Calculated properties

With DFT (PBEsol), we obtain for neutral Va_Ta (site 3 of 3) in ZrTa5Mo6 in No. 12 (24-site supercell, all Δμ = 0 relative to the elemental phases) (remark: doubtful: it relaxed to a cell whose proportions differ from the given one's by over 8%) a formation energy of 4.9 eV.

Calculations on neutral Ru_Mo in MoRu4Al3 in No. 139 (32-site supercell, all Δμ = 0 relative to the elemental phases) with HSE06 hybrid DFT (remark: doubtful: it includes the strain energy of another functional's geometry) yield a formation energy of 2.1 eV.

With SOGGA, we obtain for neutral Va_Pt (site 3 of 3) in Pt5In in No. 12 (36-atom cell, In-rich growth conditions) (remark: doubtful: it includes the strain energy of another functional's geometry) a formation energy of 0.7 eV.

Calculations on a neutral K vacancy in K2MgCl2I2 in I4/mmm (35-atom cell, from the pure elements) with MACE-MPA-0 (machine-learned potential) yield a formation energy of 2.5 eV.

With optB88-vdW, we obtain for a neutral vanadium-on-tantalum antisite in ZrTaV4 in No. 216 (24-site supercell, all Δμ = 0 relative to the elemental phases) (remark: doubtful: it includes the strain energy of another functional's geometry) a formation energy of 0.7 eV.

Calculations on neutral Va_Ag (site 1 of 3) in La4PdAg3 in No. 25 (32-site supercell, all Δμ = 0 relative to the elemental phases) with PET-MAD-S 1.6 (machine-learned potential) yield a formation energy of 1.0 eV.

Calculations on neutral Mg_i in Mg3CuAl3Ge2 in No. 157 (27-site supercell, all Δμ = 0 relative to the elemental phases) with r2SCAN meta-GGA (remark: doubtful: a label or description may not fit the structure that was computed) yield a formation energy of 2.8 eV.

With HSE06 hybrid DFT, we obtain for neutral Va_Ca in Ca3InN3 in No. 176 (28-site supercell, all Δμ = 0 relative to the elemental phases) (remark: doubtful: it includes the strain energy of another functional's geometry) a formation energy of 4.7 eV.

Calculations on a neutral Sc vacancy (site 2 of 6) in YSc6GaN8 in Pmm2 (32-atom cell, from the pure elements) with r2SCAN+rVV10 yield a formation energy of 10.2 eV.

With r2SCAN meta-GGA, we obtain for neutral Va_Zn in ordered Mg0.75Zn0.25O in No. 215 (32-site supercell, all Δμ = 0 relative to the elemental phases) a formation energy of 6.8 eV.

Calculations on a neutral Nb vacancy in Nb4NiGa in P4/mcc (24-atom cell, from the pure elements) with DFT-LDA (remark: doubtful: it includes the strain energy of another functional's geometry) yield a formation energy of 3.8 eV.

With BEEF-vdW, we obtain for neutral Va_Si in Sc3Si2 in No. 127 (30-atom cell, Sc-rich growth conditions) (remark: doubtful: it includes the strain energy of another functional's geometry) a formation energy of 0.7 eV.

Calculations on a neutral Sn vacancy (site 3 of 3) in SnGeTe2 in C2 (36-atom cell, from the pure elements) with r2SCAN meta-GGA (remark: doubtful) yield a formation energy of 0.6 eV.

With HSE06 hybrid DFT, we obtain for neutral Va_O (next to 2 Al) in Ca2AlO4 in No. 139 (35-site supercell, all Δμ = 0 relative to the elemental phases) (remark: doubtful: it includes the strain energy of another functional's geometry) a formation energy of -2.1 eV.

Calculations on neutral Va_Cu (site 4 of 4) in AgCu8In3 in No. 156 (36-site supercell, all Δμ = 0 relative to the elemental phases) with DFT (PBEsol) yield a formation energy of 0.9 eV.

With DFT-LDA, we obtain for neutral As_i in Cs2As3 in No. 69 (30-atom cell, Cs-rich growth conditions) (remark: doubtful: it includes the strain energy of another functional's geometry) a formation energy of 1.6 eV.

With DFT (PBEsol), we obtain for a neutral Xe interstitial in BaCa6Mg2 in P4/mmm (36-atom cell, from the pure elements) a formation energy of 1.9 eV.

Calculations on neutral Va_Li (site 1 of 3) in Li3VOF5 in No. 1 (30-site supercell, all Δμ = 0 relative to the elemental phases) with MS-B86bl (remark: doubtful: it includes the strain energy of another functional's geometry) yield a formation energy of 3.9 eV.

With r2SCAN+D3(BJ), we obtain for neutral Va_Pt in 1T-PtSe2 (27-atom cell, Pt-rich growth conditions) (remark: doubtful: the cell, or its vacuum, may be too small for this result) a formation energy of 2.8 eV.

Calculations on neutral Pb_S (site 1 of 2) in ordered PbS0.5Se0.125Te0.375 in No. 2 (32-site supercell, all Δμ = 0 relative to the elemental phases) with DFT (PBEsol) yield a formation energy of 2.7 eV.

With PET-OMat-S (machine-learned potential), we obtain for a neutral Sc vacancy in La2Sc2Ge2N in I4/mmm (35-atom cell, from the pure elements) a formation energy of 2.6 eV.

With r2SCAN meta-GGA, we obtain for a neutral Se-on-S antisite in SnSSe in C2 (36-atom cell, from the pure elements) (remark: doubtful: it includes the strain energy of another functional's geometry) a formation energy of 0.1 eV.

Calculations on neutral Mg_Ir in Mg2IrCu3 in No. 166 (24-site supercell, all Δμ = 0 relative to the elemental phases) with PET-OMat-S (machine-learned potential) yield a formation energy of 1.1 eV.

Calculations on a neutral Se vacancy (2-fold site) in PbSe3 in Pnma (32-atom cell, Pb-rich) with SCAN+rVV10 (remark: doubtful: it includes the strain energy of another functional's geometry) yield a formation energy of 0.5 eV.